## thallium(I) hexafluorophosphate (R-3m, No. 166)
TASK results
calculated direct gap Eg,dir: 8.817 eV

## silicon carbide (Imm2, No. 44), +1.6% (100) biaxial strain, out-of-plane dimension fixed
evGW0@r2SCAN results
calculated direct gap Eg,dir: 2.491 eV
measured: unstrained SiC (3C, F-43m): smallest direct gap = 5.8 eV (X5v-X1c critical point transition, assigned with band calculation, reflectivity)

## Zn5S3SeTe (Imm2, No. 44)
mTASK results
calculated direct gap Eg,dir: 2.778 eV

## zinc silicon nitride (R3m, No. 160), under an applied pressure of 10 GPa
HSE06 results
calculated direct gap Eg,dir: 2.293 eV

## Mg2GeZnO4 (Pmm2), on the lattice of Mg2SnZnO4
r²SCAN results
calculated direct gap Eg,dir: 2.573 eV

## indium gallium antimonide InGa4Sb5 (R3m, No. 160), under an applied pressure of 4.5 GPa
HSE12s results
calculated direct gap Eg,dir: 0.861 eV

## CdZn2S2Se (P3m1, No. 156)
HSE06 results
remark: doubtful
calculated direct gap Eg,dir: 1.167 eV

## TaIrSi (F-43m)
DD-r2SCANH results
calculated direct gap Eg,dir: 2.054 eV

## calcium thiogallate (Cccm, No. 66)
r²SCAN results
calculated direct gap Eg,dir: 3.173 eV
measured: CaGa2S4 (orthorhombic, Fddd): band gap = 4.2 eV

## Ba3OTe2 (P-3m1, No. 164)
HSE06 results
calculated direct gap Eg,dir: 2.477 eV

## magnesium zinc sulfide MgZn4S5 (I-4, No. 82), fixed MgZn4Se5 cell
B3PW91 results
calculated direct gap Eg,dir: 3.152 eV

## ScHOSe (P21/m, No. 11)
evGW@r2SCAN results
calculated direct gap Eg,dir: 4.341 eV